Relaxed structures from a DFT study of C on O's site next to Y on Zr's site in ZrO2 (P21/c); on the O site with 3 Zr at a mean 2.09 Å

They can include metastable forms, forms that only their symmetry keeps from distorting, and reference structures, such as a clean host or a free molecule. Many lattices were held, and may come from another functional. Learned potentials proposed many of the starting structures, and made any amorphous part.

A supercell with the defect (1 C, 95 O, 1 Y and 47 Zr atoms, charge +2, net moment 1 μB), relaxed in HSE06:
144
Lattice="-4.2917 -10.4497 -5.2508 4.2917 -10.4497 5.2508 -11.1685 5.2249 5.2802" pbc="T T T"
Zr -3.394 -10.22 -3.722
O -4.992 -9.098 -2.733
O -4.622 -11.727 -2.483
O -4.49 -6.566 -2.495
O -7.756 -9.663 -1.918
O -2.586 -14.818 -1.776
O -2.644 -9.55 -1.833
O -2.575 -4.209 -1.842
Zr -6.095 -5.463 -1.538
Zr -5.993 -10.571 -1.398
Zr -3.823 -13.294 -1.085
Zr -8.963 -8.082 -1.098
Zr -3.78 -8.012 -1.082
O -2.052 -17.559 -0.886
O -7.197 -12.163 -0.893
O -2.115 -12.174 -0.803
O -12.369 -6.973 -0.786
O -7.244 -6.994 -0.823
O -2.087 -6.921 -0.769
O -0.202 -19.621 -0.108
O -5.391 -14.402 -0.091
O -0.219 -14.395 -0.12
O -10.525 -9.195 -0.092
O -5.344 -9.157 -0.077
O -0.232 -9.209 -0.097
O -10.569 -3.966 -0.086
O -5.466 -3.966 -0.147
O -0.164 -4.017 -0.146
O -10.054 -6.513 0.139
O -4.936 -6.491 0.131
O -4.914 -11.694 0.163
O -3.168 -3.471 0.722
O -3.086 -13.925 0.811
O -8.168 -8.775 0.753
O -3.019 -8.719 0.817
O -13.361 -3.492 0.843
O -8.242 -3.515 0.813
O -2.582 -0.648 0.853
Zr -1.366 -18.075 1.115
Zr -1.364 -12.864 1.085
Zr -6.475 -12.833 1.108
Zr -11.637 -7.625 1.131
Zr -6.501 -7.602 1.123
Zr -1.304 -7.626 1.133
Y -1.273 -2.523 1.102
Zr -11.644 -2.39 1.148
Zr -6.541 -2.409 1.11
Zr -4.265 -15.448 1.548
Zr 0.91 -15.443 1.525
Zr 0.891 -10.349 1.517
Zr -9.392 -10.238 1.534
Zr -4.254 -5.001 1.524
Zr 0.952 -5.044 1.549
Zr -4.405 0.286 1.493
Zr -4.223 -10.21 1.564
Zr -9.418 -5.013 1.557
O -2.501 -16.5 1.776
O -7.675 -11.345 1.828
O -2.52 -11.323 1.833
O -2.515 -6.097 1.824
O -12.868 -6.124 1.851
O -7.706 -6.133 1.854
O -7.689 -0.903 1.864
O -0.682 -14.358 2.5
O -5.836 -14.312 2.526
O -10.959 -9.127 2.534
O -5.804 -9.088 2.523
O -5.817 -3.868 2.512
O -0.488 -9.133 2.572
O -0.574 -3.952 2.589
O -10.981 -3.889 2.55
O -5.865 1.371 2.552
O -0.236 -11.84 2.723
O -5.333 -1.316 2.735
O -5.355 -17.012 2.753
O -10.482 -11.808 2.763
O -5.357 -11.778 2.771
O -10.533 -6.576 2.771
O -5.364 -6.553 2.758
O -0.211 -6.591 2.772
O -10.515 -1.362 2.794
O -8.658 -14.789 3.445
O -3.519 -14.805 3.432
O -8.609 -9.528 3.405
O -3.467 -9.534 3.442
O -3.469 -4.305 3.393
O -8.649 -4.334 3.462
O -8.629 0.845 3.458
Zr -6.912 -10.658 3.736
Zr -1.802 -10.69 3.733
Zr -12.096 -5.445 3.743
Zr -6.924 -5.431 3.746
Zr -1.775 -5.431 3.722
Zr -6.919 -15.892 3.757
Zr -12.051 -10.682 3.757
Zr -12.063 -0.221 3.75
Zr -6.929 -0.248 3.765
O 1.516 -10.115 4.001
Zr 0.349 -13.332 4.14
Zr -4.657 -2.807 4.137
Zr -4.71 -13.287 4.167
Zr -9.793 -13.247 4.198
Zr -9.818 -8.07 4.167
Zr -4.687 -8.035 4.166
Zr -9.848 -2.856 4.21
Zr -9.773 2.354 4.168
Zr 0.426 -7.996 4.252
O -3.015 -12.178 4.447
O -8.114 -12.144 4.496
O -8.141 -6.902 4.521
O -2.979 -6.926 4.475
O -8.127 -1.758 4.508
C 1.717 -11.279 4.75
O -6.244 -9.173 5.142
O -6.227 -3.948 5.142
O -1.166 -9.169 5.164
O -10.886 3.956 5.29
O -10.961 -11.702 5.403
O -5.795 -11.719 5.405
O -0.761 -11.706 5.364
O -10.942 -6.5 5.4
O -5.787 -6.483 5.372
O -0.637 -6.494 5.355
O -10.919 -1.31 5.433
O -5.779 -1.28 5.375
O -9.047 -8.75 6.043
O -3.895 -3.475 6.026
O -3.937 -8.71 6.086
O -9.062 1.72 6.095
O 1.082 -8.53 6.174
O -9.069 -3.571 6.203
Zr -7.338 -7.635 6.36
Zr -2.241 -7.591 6.373
Zr -7.347 -2.406 6.372
Zr -5.06 -4.984 6.748
Zr -5.105 -10.239 6.794
O -8.563 -11.342 7.133
O -3.372 -6.07 7.082
O -8.511 -0.893 7.108
O -8.546 -6.175 7.257
O -6.658 -9.117 7.77
O -6.666 -3.892 7.776
O -6.121 -6.602 7.96
Zr -7.499 -5.426 8.966
